an individual carbon adatom on the surface of monolayer 1T-SnS2 was studied in r2SCAN+rVV10 (remark: the adatom is metastable, as it's lower once it enters or rearranges the surface; may depend on the cell and k-mesh), where its nearest-neighbour distance to S at the preferred adsorption site equals 1.83 Å, its adatom z coordinate at its ground-state site, with the clean surface's topmost atom at z = 0 equals -0.62 Å, its q_Bader at the most stable adsorption site equals -0.53 e and its adatom spin moment magnitude (Hirshfeld) at the preferred adsorption site equals 0.00 μ_B.